First-principles data

Ta in place of one Al atom in the top plane of the Al-terminated NiAl(100) surface / RPBE on rescaled rev-vdW-DF2 geometries (remark: the same calculation in rev-vdW-DF2 missed its lab check on pure metals) / energy of segregation from the corresponding site 5.7 Å deep to this site (negative if favorable) 0.08 eV